{"formula": "Si3N4(10-10) (β phase, clean surface + 4.5 adsorbed HF per nm²)", "case": "reaction HF(g) → HF(surface, split or whole), simulation cell with a 1.32 nm² cross-section parallel to the surface", "xc": "RPBE//r²SCAN+rVV10", "remark": "not checked against measurements; a rebuilt layer, which a real surface needn't reach", "mean energy of reaction for building up this coverage from zero [eV]": -4.05, "average ΔE of reaction over the coverage range from 3.0 per nm² to the present coverage [eV]": -3.77}
{"formula": "initially unpassivated InP(110) with chlorine adsorbed to an areal density of 4.1 atoms/nm²", "case": "reaction HCl(g) → Cl(surface) + 1/2 H2(g), simulation cell with a 1.47 nm² cross-section parallel to the surface", "xc": "HSE06//r²SCAN+rVV10", "remark": "r2SCAN+rVV10 missed its lab check on metals; a rebuilt layer, which a real surface needn't reach", "mean energy of reaction for building up this coverage from zero [eV]": -0.81}
{"formula": "initially bare Ge(100), with buckled dimers (p(2×2)), after adsorbing 3.1 F per nm²", "case": "reaction 1/2 F2(g) → F(surface), 1.28 nm² cell", "xc": "r²SCAN+rVV10", "remark": "this method missed its lab check on metals", "mean energy of reaction for building up this coverage from zero [eV]": -3.78, "average ΔE of reaction over the coverage range from 1.6 per nm² to the present coverage [eV]": -3.75}
{"formula": "O/Cu(110) with 11.2 O atoms nm⁻² adsorbed on the originally clean surface", "case": "reaction H2O(g) → O(surface) + H2(g), simulation cell with a 0.72 nm² cross-section parallel to the surface", "xc": "RPBE//r²SCAN+rVV10", "remark": "r2SCAN+rVV10 missed its lab check; a rebuilt layer, which a real surface needn't reach; r2SCAN+rVV10's magnetism here may be an artefact", "mean energy of reaction for building up this coverage from zero [eV]": 1.17}
{"formula": "restructured amorphous Al2O3 surface bearing OH groups following uptake of 5.4 HF per nm²", "case": "reaction HF(g) → HF(surface, split or whole), simulation cell with a 1.11 nm² cross-section parallel to the surface", "xc": "RPBE//r²SCAN+rVV10", "remark": "not checked against measurements; a rebuilt layer, which a real surface needn't reach; one patch of a glass that a learned potential made", "mean energy of reaction for building up this coverage from zero [eV]": -0.74, "average ΔE of reaction over the coverage range from 3.6 per nm² to the present coverage [eV]": -0.17}
{"formula": "Si(100)-(2×1), with one OH and one H on each dimer, and every OH on the same side of the row, after replacing 2.5 OH per nm² by F", "case": "reaction OH(surface) + HF(g) → F(surface) + H2O(g), 1.18 nm² cell", "xc": "rev-vdW-DF2//r²SCAN+rVV10", "remark": "r2SCAN+rVV10 missed its lab check on metals", "mean energy of reaction for building up this coverage from zero [eV]": -0.33, "average ΔE of reaction over the coverage range from 1.7 per nm² to the present coverage [eV]": -0.32}
{"formula": "initially unpassivated RuAl(110) with oxygen adsorbed to an areal density of 23.9 atoms/nm²", "case": "reaction O(g) → O(surface), simulation cell with a 1.00 nm² cross-section parallel to the surface", "xc": "RPBE//r²SCAN+rVV10", "remark": "r2SCAN+rVV10 missed its lab check; a rebuilt layer, which a real surface needn't reach; r2SCAN+rVV10's magnetism here may be an artefact", "mean energy of reaction for building up this coverage from zero [eV]": -6.06}
{"formula": "Cl/Ir(111) with 5.2 Cl atoms nm⁻² adsorbed on the originally clean surface", "case": "reaction 1/2 Cl2(g) → Cl(surface), simulation cell with a 0.76 nm² cross-section parallel to the surface", "xc": "rev-vdW-DF2//r²SCAN+rVV10", "remark": "r2SCAN+rVV10 missed its lab check", "mean energy of reaction for building up this coverage from zero [eV]": -1.68, "average ΔE of reaction over the coverage range from 3.9 per nm² to the present coverage [eV]": -1.58}
{"formula": "I/Ag(111) with 10.4 I atoms nm⁻² adsorbed on the originally clean surface", "case": "reaction 1/2 I2(g) → I(surface), simulation cell with a 0.86 nm² cross-section parallel to the surface", "xc": "rev-vdW-DF2//r²SCAN+rVV10", "remark": "r2SCAN+rVV10 missed its lab check; a rebuilt layer, which a real surface needn't reach", "mean energy of reaction for building up this coverage from zero [eV]": -1.00, "average ΔE of reaction over the coverage range from 7.0 per nm² to the present coverage [eV]": -0.69}
{"formula": "pre-fluorinated wurtzite ZnO(10-10) (rearranged, F-bearing) that has lost 2.2 O/nm² and gained 2 F in place of each lost atom", "case": "reaction O(surface) + 2 HF(g) → 2 F(surface) + H2O(g), simulation cell with a 1.34 nm² cross-section parallel to the surface", "xc": "RPBE//r²SCAN+rVV10", "remark": "not checked against measurements; a rebuilt layer, which a real surface needn't reach", "mean energy of reaction for building up this coverage from zero [eV]": -0.83, "average ΔE of reaction over the coverage range from 1.5 per nm² to the present coverage [eV]": -0.51}
{"formula": "Mo(110), with half a layer of O in threefold hollows (2×1), after adsorbing 7.2 F per nm²", "case": "reaction HF(g) → F(surface) + 1/2 H2(g), 1.12 nm² cell", "xc": "RPBE//r²SCAN+rVV10", "remark": "r2SCAN+rVV10 missed its lab check; a rebuilt layer, which a real surface needn't reach", "mean energy of reaction for building up this coverage from zero [eV]": -0.56}
{"formula": "HF-adsorbed AlN(10-10) (surface density 4.3 HF nm⁻², no preadsorbed species)", "case": "reaction HF(g) → HF(surface, split or whole), simulation cell with a 0.93 nm² cross-section parallel to the surface", "xc": "RPBE//r²SCAN+rVV10", "remark": "not checked against measurements", "mean energy of reaction for building up this coverage from zero [eV]": -3.23, "average ΔE of reaction over the coverage range from 3.2 per nm² to the present coverage [eV]": -3.32}
{"formula": "initially bare TiN(100), after replacing 1.4 N per nm² by O", "case": "reaction N(surface) + 1/2 O2(g) → O(surface) + 1/2 N2(g), 0.71 nm² cell", "xc": "r²SCAN+rVV10", "remark": "not checked against measurements", "mean energy of reaction for building up this coverage from zero [eV]": -2.08}
{"formula": "initially bare rutile TiO2(110), after replacing 2.6 O per nm² by 2 Br each", "case": "reaction O(surface) + Br2(g) → 2 Br(surface) + 1/2 O2(g), 1.15 nm² cell", "xc": "HSE06//r²SCAN+rVV10", "remark": "not checked against measurements; a rebuilt layer, which a real surface needn't reach; sensitive to the slab's thickness", "mean energy of reaction for building up this coverage from zero [eV]": 0.91}
{"formula": "Br-substituted, OH-terminated amorphous InGaZnO4 (rearranged, 6.9 OH nm⁻² replaced)", "case": "reaction OH(surface) + HBr(g) → Br(surface) + H2O(g), simulation cell with a 1.16 nm² cross-section parallel to the surface", "xc": "(RPA+rSE)@PBEsol//r²SCAN+rVV10", "remark": "not checked against measurements; a rebuilt layer, which a real surface needn't reach; one patch of a glass that a learned potential made", "mean energy of reaction for building up this coverage from zero [eV]": -0.44}
{"formula": "F/W(110) with 4.7 F atoms nm⁻² adsorbed on the originally clean surface", "case": "reaction F(g) → F(surface), simulation cell with a 0.85 nm² cross-section parallel to the surface", "xc": "rev-vdW-DF2//r²SCAN+rVV10", "remark": "r2SCAN+rVV10 missed its lab check", "mean energy of reaction for building up this coverage from zero [eV]": -5.09}
{"formula": "O/Al(110) with 8.9 O atoms nm⁻² adsorbed on the originally clean surface", "case": "reaction 1/2 O2(g) → O(surface), simulation cell with a 0.90 nm² cross-section parallel to the surface", "xc": "r²SCAN+rVV10", "remark": "this method missed its lab check; a rebuilt layer, which a real surface needn't reach", "mean energy of reaction for building up this coverage from zero [eV]": -4.80, "average ΔE of reaction over the coverage range from 6.7 per nm² to the present coverage [eV]": -5.04}
{"formula": "initially bare Si0.5Ge0.5(100), with buckled dimers (p(2×2)), after adsorbing 8.2 F per nm²", "case": "reaction HF(g) → F(surface) + 1/2 H2(g), simulation cell with a 1.23 nm² cross-section parallel to the surface", "xc": "HSE06//r²SCAN+rVV10", "remark": "r2SCAN+rVV10 missed its lab check on metals; a rebuilt layer, which a real surface needn't reach; one random arrangement of the alloy", "mean energy of reaction for building up this coverage from zero [eV]": -1.49}
{"formula": "rearranged form of bare monoclinic HfO2(001), after replacing 2.8 O per nm² by S", "case": "reaction O(surface) + H2S(g) → S(surface) + H2O(g), simulation cell with a 1.05 nm² cross-section parallel to the surface", "xc": "rev-vdW-DF2//r²SCAN+rVV10", "remark": "not checked against measurements", "mean energy of reaction for building up this coverage from zero [eV]": -0.21, "average ΔE of reaction over the coverage range from 0.9 per nm² to the present coverage [eV]": -0.17}
{"formula": "initially unpassivated NiAl(110) with nitrogen adsorbed to an areal density of 1.1 atoms/nm²", "case": "reaction NH3(g) → N(surface) + 3/2 H2(g), simulation cell with a 0.92 nm² cross-section parallel to the surface", "xc": "rev-vdW-DF2//r²SCAN+rVV10", "remark": "r2SCAN+rVV10 missed its lab check", "mean energy of reaction for building up this coverage from zero [eV]": 0.47}
{"formula": "(010)-oriented β-Ga2O3 with a hydroxylated surface (5.8 terminal and 5.8 bridging OH/nm² before exchange) on which bromine has displaced 2.9 OH/nm²", "case": "reaction OH(surface) + HBr(g) → Br(surface) + H2O(g), simulation cell with a 1.37 nm² cross-section parallel to the surface", "xc": "HSE06//r²SCAN+rVV10", "remark": "not checked against measurements", "mean energy of reaction for building up this coverage from zero [eV]": -0.65, "average ΔE of reaction over the coverage range from 0.7 per nm² to the present coverage [eV]": -0.65}
{"formula": "HBr-adsorbed MgO(100) (surface density 8.5 HBr nm⁻², no preadsorbed species)", "case": "reaction HBr(g) → HBr(surface, split or whole), simulation cell with a 1.41 nm² cross-section parallel to the surface", "xc": "rev-vdW-DF2//r²SCAN+rVV10", "remark": "not checked against measurements; a rebuilt layer, which a real surface needn't reach", "mean energy of reaction for building up this coverage from zero [eV]": -1.14, "average ΔE of reaction over the coverage range from 5.7 per nm² to the present coverage [eV]": -1.08}
{"formula": "initially bare GaN(10-10), after adsorbing 18.3 F per nm²", "case": "reaction 1/2 F2(g) → F(surface), 0.99 nm² cell", "xc": "rev-vdW-DF2//r²SCAN+rVV10", "remark": "not checked against measurements; a rebuilt layer, which a real surface needn't reach", "mean energy of reaction for building up this coverage from zero [eV]": -3.09, "average ΔE of reaction over the coverage range from 12.2 per nm² to the present coverage [eV]": -3.04}
{"formula": "hydroxylated monoclinic ZrO2(-111), with 4.5 bridging OH per nm², after replacing 0.8 OH per nm² by F", "case": "reaction OH(surface) + HF(g) → F(surface) + H2O(g), 1.33 nm² cell", "xc": "RPBE//r²SCAN+rVV10", "remark": "not checked against measurements", "mean energy of reaction for building up this coverage from zero [eV]": -0.76}
{"formula": "diamond(100) slab with H surface coverage of 19.8 atoms per square nanometre, built from the bare (2×1) surface with symmetric dimers", "case": "reaction 1/2 H2(g) → H(surface), simulation cell with a 1.01 nm² cross-section parallel to the surface", "xc": "RPBE//r²SCAN+rVV10", "remark": "r2SCAN+rVV10 missed its lab check on metals; a rebuilt layer, which a real surface needn't reach; r2SCAN+rVV10's magnetism here may be an artefact", "mean energy of reaction for building up this coverage from zero [eV]": -1.35, "average ΔE of reaction over the coverage range from 15.8 per nm² to the present coverage [eV]": 0.38}